Calculated properties

[GGA-PBEsol] ZrTiAg (space group I4mm): C13 = 107.6 GPa, C33 = 151.0 GPa, C44 = 71.72 GPa, VRH Poisson's ratio = 0.330, isotropic aggregate VP = 4.924 km/s, S-wave velocity of the polycrystalline material = 2.482 km/s
[GGA-PBEsol] TaTi2O6 (space group P-31m): C13 = 181.1 GPa, C33 = 329.3 GPa, C44 = 117.4 GPa, maximum local spin moment = 0.169 μ_B, VRH Poisson's ratio = 0.306, isotropic aggregate VP = 7.749 km/s
[GGA-PBEsol] Cs2Ca2PAs (space group P4mm): C13 = 14.88 GPa, C33 = 35.79 GPa, C44 = 7.17 GPa, VRH Poisson's ratio = 0.276
[GGA-PBEsol] HfPd2Ag (space group P4/mmm): C13 = 113.0 GPa, C33 = 277.1 GPa, C44 = 68.47 GPa, VRH Poisson's ratio = 0.352
[GGA-PBEsol] Gd6MoO12 (space group R-3): C13 = 94.82 GPa, C33 = 247.6 GPa, C44 = 68.32 GPa, maximum local spin moment = 6.831 μ_B, VRH Poisson's ratio = 0.308
[GGA-PBEsol] Ca4N2BrI (space group R-3m): C13 = 26.15 GPa, C33 = 102.6 GPa, C44 = 31.14 GPa, VRH Poisson's ratio = 0.234, isotropic aggregate VP = 5.258 km/s, S-wave velocity of the polycrystalline material = 3.100 km/s
[GGA-PBEsol] Zr2FeIn (space group P4/mmm): C13 = 112.9 GPa, C33 = 137.5 GPa, C44 = 4.05 GPa, maximum local spin moment = 1.019 μ_B, VRH Poisson's ratio = 0.436
[GGA-PBEsol] HfZrBi (space group I4mm): C13 = 65.89 GPa, C33 = 190.8 GPa, C44 = 67.18 GPa, VRH Poisson's ratio = 0.277, isotropic aggregate VP = 3.968 km/s, S-wave velocity of the polycrystalline material = 2.203 km/s
[GGA-PBEsol] BaPtTeO6 (space group P312): C13 = 59.78 GPa, C33 = 117.7 GPa, C44 = 36.12 GPa, VRH Poisson's ratio = 0.327, isotropic aggregate VP = 4.787 km/s, S-wave velocity of the polycrystalline material = 2.427 km/s
[GGA-PBEsol] KAgRuCl6 (space group P312): C13 = 11.16 GPa, C33 = 14.46 GPa, C44 = 6.97 GPa, maximum local spin moment = 1.119 μ_B, VRH Poisson's ratio = 0.339
[GGA-PBEsol] ScHfIr2 (space group P4/mmm): C13 = 155.1 GPa, C33 = 275.2 GPa, C44 = 82.97 GPa, VRH Poisson's ratio = 0.327, isotropic aggregate VP = 4.361 km/s, S-wave velocity of the polycrystalline material = 2.212 km/s
[GGA-PBEsol] RuCoPbO6 (space group P312): C13 = 49.36 GPa, C33 = 79.02 GPa, C44 = 49.07 GPa, maximum local spin moment = 0.542 μ_B, VRH Poisson's ratio = 0.260, isotropic aggregate VP = 4.743 km/s
[r²SCAN] Sr3Fe2SnO9 (space group P-3m1): C13 = 100.2 GPa, C33 = 302.2 GPa, C44 = 93.61 GPa, maximum local spin moment = 3.366 μ_B, VRH Poisson's ratio = 0.259, isotropic aggregate VP = 7.105 km/s
[GGA-PBEsol] TlCdSbBr6 (space group P312): C13 = 12.41 GPa, C33 = 14.55 GPa, C44 = 6.94 GPa, VRH Poisson's ratio = 0.349, isotropic aggregate VP = 2.179 km/s, S-wave velocity of the polycrystalline material = 1.048 km/s
[GGA-PBEsol] LiCdPSe4 (space group I-4): C13 = 20.13 GPa, C33 = 30.22 GPa, C44 = 10.35 GPa, VRH Poisson's ratio = 0.340, isotropic aggregate VP = 2.805 km/s, S-wave velocity of the polycrystalline material = 1.381 km/s
[r²SCAN] V7Fe6 (space group R-3m) (remark: doubtful): C13 = 93.79 GPa, C33 = 299.3 GPa, C44 = 74.18 GPa, maximum local spin moment = 1.943 μ_B, VRH Poisson's ratio = 0.274, isotropic aggregate VP = 6.561 km/s
[GGA-PBEsol] IrRh2Pt (space group P4/mmm): C13 = 220.2 GPa, C33 = 483.3 GPa, C44 = 185.9 GPa, VRH Poisson's ratio = 0.272, isotropic aggregate VP = 5.542 km/s, S-wave velocity of the polycrystalline material = 3.100 km/s
[GGA-PBEsol] MoCrC (space group P3m1): C13 = 183.8 GPa, C33 = 476.9 GPa, C44 = 128.3 GPa, VRH Poisson's ratio = 0.269, isotropic aggregate VP = 7.699 km/s, S-wave velocity of the polycrystalline material = 4.326 km/s
[GGA-PBEsol] Y2BiTe (space group R-3m): C13 = 50.79 GPa, C33 = 87.74 GPa, C44 = 54.00 GPa, VRH Poisson's ratio = 0.277, isotropic aggregate VP = 3.842 km/s, S-wave velocity of the polycrystalline material = 2.135 km/s
[GGA-PBEsol] Co2ZnAl3 (space group P4/mmm): C13 = 121.6 GPa, C33 = 134.5 GPa, C44 = 89.05 GPa, maximum local spin moment = 0.288 μ_B, VRH Poisson's ratio = 0.323, isotropic aggregate VP = 5.916 km/s
[GGA-PBEsol] Nb5Mo4Fe (space group P4/mmm): C13 = 144.7 GPa, C33 = 392.7 GPa, C44 = 56.86 GPa, maximum local spin moment = 1.039 μ_B, VRH Poisson's ratio = 0.341, isotropic aggregate VP = 5.950 km/s
[GGA-PBEsol] Co4Pt5Ni (space group P4/mmm): C13 = 188.6 GPa, C33 = 351.2 GPa, C44 = 150.2 GPa, maximum local spin moment = 1.902 μ_B, VRH Poisson's ratio = 0.288, isotropic aggregate VP = 5.071 km/s
[GGA-PBEsol] Fe5Sn (space group P-3m1): C13 = 94.14 GPa, C33 = 269.7 GPa, C44 = 68.98 GPa, maximum local spin moment = 2.476 μ_B, VRH Poisson's ratio = 0.324, isotropic aggregate VP = 5.422 km/s
[GGA-PBEsol] MgAg2Cu (space group I4/mmm): C13 = 91.01 GPa, C33 = 114.1 GPa, C44 = 57.54 GPa, VRH Poisson's ratio = 0.352, isotropic aggregate VP = 4.247 km/s, S-wave velocity of the polycrystalline material = 2.031 km/s
[rVV10] LuH2Br (space group R-3m): C13 = 10.63 GPa, C33 = 52.94 GPa, C44 = 9.80 GPa, VRH Poisson's ratio = 0.263
[GGA-PBEsol] VCr4Al (space group P4/mmm): C13 = 136.4 GPa, C33 = 323.8 GPa, C44 = 93.69 GPa, maximum local spin moment = 0.918 μ_B, VRH Poisson's ratio = 0.269, isotropic aggregate VP = 6.995 km/s
[GGA-PBEsol] Ca2MnIr4P3 (space group P-4m2) (remark: not the ground state): C13 = 134.3 GPa, C33 = 288.9 GPa, C44 = 71.86 GPa, maximum local spin moment = 1.616 μ_B, VRH Poisson's ratio = 0.325
[rVV10] Li2SeI6 (space group R-3): C13 = 11.20 GPa, C33 = 27.26 GPa, C44 = 7.83 GPa, VRH Poisson's ratio = 0.278
[GGA-PBEsol] Fe6Pt2PdNi (space group P4mm): C13 = 171.3 GPa, C33 = 273.6 GPa, C44 = 111.6 GPa, maximum local spin moment = 2.908 μ_B, VRH Poisson's ratio = 0.315
[GGA-PBEsol] GaSiO3 (space group P-31m): C13 = 69.82 GPa, C33 = 210.4 GPa, C44 = 41.64 GPa, VRH Poisson's ratio = 0.286, isotropic aggregate VP = 7.684 km/s, S-wave velocity of the polycrystalline material = 4.205 km/s
[GGA-PBEsol] BaAuSn (space group P-6m2): C13 = 36.89 GPa, C33 = 31.98 GPa, C44 = 24.78 GPa, VRH Poisson's ratio = 0.301, isotropic aggregate VP = 2.810 km/s, S-wave velocity of the polycrystalline material = 1.498 km/s
[GGA-PBEsol] Fe4Ni5 (space group I4/mmm): C13 = 185.8 GPa, C33 = 260.7 GPa, C44 = 112.1 GPa, maximum local spin moment = 2.643 μ_B, VRH Poisson's ratio = 0.341, isotropic aggregate VP = 5.936 km/s